Simulation summary

According to r²SCAN+rVV10, orthorhombic As<sub>2</sub>BaCdRb<sub>2</sub> in Pmc2<sub>1</sub> has an electron occupation of the 4s subshell per arsenic atom of 1.8, a VBM-referenced center of mass of the occupied As 4s partial DOS of -9.30 eV, an electron occupation of the 4p subshell per arsenic atom of 4.8 and a VBM-referenced center of mass of the occupied As 4p partial DOS of -1.11 eV.
According to DFT (r2SCAN), hexagonal N<sub>2</sub>SSbTi<sub>4</sub> in P-6m2 has an electron occupation of the 2p subshell per nitrogen atom of 4.2, a DOS-weighted average of E − E<sub>F</sub> over occupied N 2p states of -5.48 eV, an electron occupation of the 3p subshell per sulfur atom of 4.7 and a DOS-weighted average of E − E<sub>F</sub> over occupied S 3p states of -5.24 eV.
According to r²SCAN+rVV10, monoclinic C<sub>10</sub>H<sub>16</sub>N<sub>2</sub>O<sub>3</sub>S<sub>4</sub> in C2/c has an electron occupation of the 2p subshell per carbon atom of 2.8, a VBM-referenced center of mass of the occupied C 2p partial DOS of -5.46 eV, an electron occupation of the 1s subshell per hydrogen atom of 0.6, a VBM-referenced center of mass of the occupied H 1s partial DOS of -5.92 eV, an electron occupation of the 2p subshell per oxygen atom of 4.7 and a VBM-referenced center of mass of the occupied O 2p partial DOS of -5.43 eV.
At the r²SCAN+rVV10 level, cubic Se<sub>4</sub>Ta<sub>4</sub>Te<sub>4</sub>Zn in F-43m shows an electron occupation of the 5p subshell per tellurium atom of 4.5, a VBM-referenced center of mass of the occupied Te 5p partial DOS of -2.60 eV, an electron occupation of the 4p subshell per selenium atom of 4.3 and a VBM-referenced center of mass of the occupied Se 4p partial DOS of -3.55 eV.
According to DFT (r2SCAN), hexagonal IrSnYb in P-62m has an electron occupation of the 5d subshell per ytterbium atom of 2.0, a DOS-weighted average of E − E<sub>F</sub> over occupied Yb 5d states of -3.44 eV, an electron occupation of the 4f subshell per ytterbium atom of 13.6, a DOS-weighted average of E − E<sub>F</sub> over occupied Yb 4f states of -0.34 eV, an electron occupation of the 5d subshell per iridium atom of 8.2 and a DOS-weighted average of E − E<sub>F</sub> over occupied Ir 5d states of -2.43 eV.
According to DFT (r2SCAN), trigonal tungsten semicarbide (W<sub>2</sub>C) in P-31m has an electron occupation of the 5d subshell per tungsten atom of 4.9, a DOS-weighted average of E − E<sub>F</sub> over occupied W 5d states of -3.95 eV, an electron occupation of the 2p subshell per carbon atom of 3.3 and a DOS-weighted average of E − E<sub>F</sub> over occupied C 2p states of -6.25 eV.
According to DFT (r2SCAN), Ac3MnRe2N8 in P-3m1 has an electron occupation of the 5d subshell per rhenium atom of 4.3, a DOS-weighted average of E − E<sub>F</sub> over occupied Re 5d states of -6.53 eV, an electron occupation of the 2p subshell per nitrogen atom of 3.9 and a DOS-weighted average of E − E<sub>F</sub> over occupied N 2p states of -4.83 eV.
According to DFT (r2SCAN), ScZnGaSi in Pmmm has an electron occupation of the 3d subshell per scandium atom of 2.3, a DOS-weighted average of E − E<sub>F</sub> over occupied Sc 3d states of -2.50 eV, an electron occupation of the 3d subshell per zinc atom of 9.9, a DOS-weighted average of E − E<sub>F</sub> over occupied Zn 3d states of -7.87 eV, an electron occupation of the 4s subshell per gallium atom of 1.3 and a DOS-weighted average of E − E<sub>F</sub> over occupied Ga 4s states of -6.81 eV.